First-principles data

Task: estimate the r²SCAN result for Hf3Ti2In4 in C2/m.
Answer: mean atoms-in-molecules (AIM) basin volume for Hf 19.4 Å^3, mean atoms-in-molecules (AIM) basin volume for Ti 14.4 Å^3 and mean atoms-in-molecules (AIM) basin volume for In 24.7 Å^3

Task: estimate the r²SCAN+U result for Ni$_{2}$Mn$_{3}$Ti(PO$_{4}$)$_{6}$ in #1.
Answer: bulk modulus B 142 GPa

Q: What does r²SCAN give for Ni$_{3}$Pd$_{5}$ in #65?
A: The mean Bader charge on nickel atoms is 0.31 e and the mean Bader charge on palladium atoms is -0.19 e.

Q: What does r²SCAN give for Ba$_{2}$Ru$_{7}$O$_{18}$ in #2?
A: The C$_{24}$ is -27.5 GPa, the C$_{25}$ is -3.8 GPa, the C$_{26}$ is -10.7 GPa, the C$_{34}$ is -3.9 GPa, the C$_{35}$ is -15.5 GPa and the C$_{36}$ is 7.6 GPa.